DFT results

## Ag2In2Sn (P4/mbm), (101) surface, 9.1 Å film
HSE06 results
work function φ: 4.0 eV

## RhIr₃(0001) slab (P6₃/mmc), 11.0 Å film
r2SCAN results
calculated band gap E_g: 0.0 eV